According to r2SCAN+rVV10, the reaction O-SiPh(OMe)2* + H2O → O-SiPh(OH)(OMe)* + MeOH (co-reactant's ligand exchange; following O-H* + SiPh(OMe)3 → O-SiPh(OMe)2* + MeOH; the grafted Si is bonded to one O of the surface) on non-crystalline SiO2 with 4.1 surface OH per nm² (1.45 nm² slab cell) (remark: one patch of a glass that a learned potential made) has a d(Si-O) of the new bond, product of 1.65 Å and a d(H-O) of the new bond, product of 0.98 Å.